Simulation summary

At the ωB97M-V/SMD//B3LYP-D4 level, the first intermediate in the aqueous cleavage of the Si-O bond of SiF3-OH by H3PO4 with H3O⁺ (3 further explicit waters, etchant at 1 mol/L, its parts already together, associative path; at this point: adduct) shows a Si-O Wiberg bond order (bond to the leaving group) of 0.68, an intrinsic atomic orbital charge on the central Si of 2.04 e and an intrinsic atomic orbital charge on the leaving O of -0.85 e. According to ωB97M-V/SMD//B3LYP-D4, the first transition state in the aqueous cleavage of the Si-O bond of SiF3-OZr(OH)3 (a cluster model of a silicate of Zr) by F⁻ (3 further explicit waters, etchant at 1 mol/L, associative path; at this point: Si-F forms) has a Si-O Wiberg bond order (bond to the leaving group) of 0.90, an intrinsic atomic orbital charge on the central Si of 2.04 e, an intrinsic atomic orbital charge on the leaving O of -0.99 e and a Si-F Wiberg bond order (forming bond) of 0.17. According to ωB97M-V/SMD//B3LYP-D4, the second intermediate in the aqueous cleavage of the Si-O bond of Si(OH)2-O in the ring Si(OH)2O(SiH2O)3 (a cluster model of SiO2) by H3PO4 with H3O⁺ (3 further explicit waters, etchant at 1 mol/L, its parts already together, associative path; at this point: adduct) has a Si-O Wiberg bond order (bond to the leaving group) of 0.60, an intrinsic atomic orbital charge on the central Si of 1.87 e and an intrinsic atomic orbital charge on the leaving O of -1.03 e. At the ωB97M-V/SMD//B3LYP-D4 level, the second transition state in the aqueous cleavage of the Si-O bond of Si(OH)3-OTi(OH)3 (a cluster model of a silicate of Ti) by HF with H3O⁺ (3 further explicit waters, etchant at 1 mol/L, its parts already together, associative path; at this point: Si-O breaks) shows a Si-O Wiberg bond order (bond to the leaving group) of 0.22, an intrinsic atomic orbital charge on the central Si of 1.95 e and an intrinsic atomic orbital charge on the leaving O of -0.64 e. According to ωB97M-V/SMD//B3LYP-D4, the fourth TS on the aqueous pathway for HF-induced Si–O bond cleavage in the Si(OH)2F–OSi(OH)3 cluster representing SiO2 (1 further explicit water, etchant at 1 mol/L, associative path; at this point: Si-O breaks) has a Si-O Wiberg bond order (bond to the leaving group) of 0.22, an intrinsic atomic orbital charge on the central Si of 2.02 e and an intrinsic atomic orbital charge on the leaving O of -0.88 e. According to ωB97M-V/SMD//B3LYP-D4, the first transition state in the aqueous cleavage of the Si-O bond of SiH(CH3)2-OSiH3 (a cluster model of a silylated oxide or low-k film) by HF2⁻ (3 further explicit waters, etchant at 1 mol/L, associative path; at this point: Si-F forms) has a Si-O Wiberg bond order (bond to the leaving group) of 0.58, an intrinsic atomic orbital charge on the central Si of 1.37 e, an intrinsic atomic orbital charge on the leaving O of -0.97 e and a Si-F Wiberg bond order (forming bond) of 0.12. At the ωB97M-V/SMD//B3LYP-D4 level, the intermediate in the aqueous cleavage of the Si-O bond of Si(OH)3-OH by water (helped by NH4⁺) (3 further explicit waters, etchant at 1 mol/L, associative path; at this point: adduct) shows a Si-O Wiberg bond order (bond to the leaving group) of 0.47, an intrinsic atomic orbital charge on the central Si of 1.87 e and an intrinsic atomic orbital charge on the leaving O of -0.81 e. At the ωB97M-V/SMD//B3LYP-D4 level, the first-formed intermediate in the aqueous reaction of H3PO4 with the SiO2 model cluster SiF3-OSiH3 that cleaves the silicon–oxygen bond (6 further explicit waters, etchant at 1 mol/L, associative path; at this point: adduct) shows a Si-O Wiberg bond order (bond to the leaving group) of 0.68, an intrinsic atomic orbital charge on the central Si of 2.01 e and an intrinsic atomic orbital charge on the leaving O of -1.01 e. At the ωB97M-V/SMD//B3LYP-D4 level, the intermediate in the aqueous cleavage of the Si-O bond of Si(OH)3-OAl(OH)2(H2O) (a cluster model of a silicate of Al) by H3PO4 (3 further explicit waters, etchant at 1 mol/L, associative path; at this point: adduct) shows a Si-O Wiberg bond order (bond to the leaving group) of 0.53, an intrinsic atomic orbital charge on the central Si of 1.87 e and an intrinsic atomic orbital charge on the leaving O of -0.83 e. At the ωB97M-V/SMD//B3LYP-D4 level, the first intermediate in the aqueous cleavage of the Si-O bond of Si(OH)3-OH by H3PO4 (4 further explicit waters, etchant at 1 mol/L, associative path; at this point: adduct) shows a Si-O Wiberg bond order (bond to the leaving group) of 0.73, an intrinsic atomic orbital charge on the central Si of 1.89 e and an intrinsic atomic orbital charge on the leaving O of -0.92 e. At the ωB97M-V/SMD//B3LYP-D4 level, the second transition state in the aqueous cleavage of the Si-O bond of Si(OH)3-OC(O)CH3 (a cluster model of deposited SiO2) by H3PO4 (3 further explicit waters, etchant at 1 mol/L, associative path; at this point: Si-O breaks and 2 H transfers) shows a Si-O Wiberg bond order (bond to the leaving group) of 0.42, an intrinsic atomic orbital charge on the central Si of 1.90 e and an intrinsic atomic orbital charge on the leaving O of -0.62 e. According to ωB97M-V/SMD//B3LYP-D4, the first transition state in the aqueous cleavage of the Si-O bond of Si(OSiH3)(OH)2-OH (a cluster model of SiO2) by HF with HCl (3 further explicit waters, etchant at 1 mol/L, its parts already together, associative path; at this point: Si-F forms and 3 H transfers) has a Si-O Wiberg bond order (bond to the leaving group) of 0.76, an intrinsic atomic orbital charge on the central Si of 1.92 e, an intrinsic atomic orbital charge on the leaving O of -0.91 e and a Si-F Wiberg bond order (forming bond) of 0.21. At the ωB97M-V/SMD//B3LYP-D4 level, the first TS for cleaving the Si-O bond of an organosilicate low-k cluster, Si(CH3)F2-OSiH3, by aqueous OH⁻ (3 further explicit waters, etchant at 1 mol/L, associative path; at this point: Si-O forms and H transfer) shows a Si-O Wiberg bond order (bond to the leaving group) of 0.77, an intrinsic atomic orbital charge on the central Si of 1.96 e, an intrinsic atomic orbital charge on the leaving O of -1.01 e and a Si-O Wiberg bond order (forming bond) of 0.04. According to ωB97M-V/SMD//B3LYP-D4, the first transition state in the aqueous cleavage of the Si-O bond of Si(OH)3-OB(OH)2 (a cluster model of borosilicate glass) by water (helped by NH3) (3 further explicit waters, etchant at 1 mol/L, associative path; at this point: Si-O forms and H transfer) has a Si-O Wiberg bond order (bond to the leaving group) of 0.60, an intrinsic atomic orbital charge on the central Si of 1.91 e, an intrinsic atomic orbital charge on the leaving O of -0.89 e and a Si-O Wiberg bond order (forming bond) of 0.23. According to ωB97M-V/SMD//B3LYP-D4, the fifth intermediate in the aqueous cleavage of the Si-O bond of Si(OSiH3)F2-OSiH3 (a cluster model of SiO2) by OH⁻ (6 further explicit waters, etchant at 1 mol/L, associative path; at this point: adduct) has a Si-O Wiberg bond order (bond to the leaving group) of 0.37, an intrinsic atomic orbital charge on the central Si of 1.89 e and an intrinsic atomic orbital charge on the leaving O of -0.84 e. According to ωB97M-V/SMD//B3LYP-D4, the first transition state of Si-O bond breaking in the aqueous etching of SiO2 by H3PO4 (modeled with the Si(OH)F2-OSiH3 cluster) (6 further explicit waters, etchant at 1 mol/L, associative path; at this point: Si-O forms) has a Si-O Wiberg bond order (bond to the leaving group) of 0.72, an intrinsic atomic orbital charge on the central Si of 1.99 e, an intrinsic atomic orbital charge on the leaving O of -1.02 e and a Si-O Wiberg bond order (forming bond) of 0.23.